Crystal	Space group	Theory	Result
ScZrNiIr	F-43m	r2SCAN	imaginary dielectric function ε2 (interband only) at 3 eV 11; imaginary dielectric function ε2 (interband only) at 5 eV 11
triclinic Al8PdRh2	P-1	r2SCAN	bare intraband plasma frequency ħω_p 4.88 eV; unscreened plasma energy (minimum over polarisation directions) 3.78 eV; lowest plasmon frequency 18.10 eV; plasmonic quality factor −ε1/ε2 at 633 nm 0.11; solar energy absorption of an opaque layer 40 %; luminous transmittance of a 10 nm thick film 28 %
monoclinic Cs6H3IBr2	C2/m	r2SCAN+rVV10	average QTAIM atomic volume of Cs 42.1 Å3; average QTAIM atomic volume of H 22.8 Å3; average QTAIM atomic volume of I 58.7 Å3; average QTAIM atomic volume of Br 47.8 Å3
tetragonal Y2SiS	I4_1/amd	r2SCAN	distance between the nearest yttrium and sulfur atoms 2.85 Å; distance between the nearest yttrium and silicon atoms 2.85 Å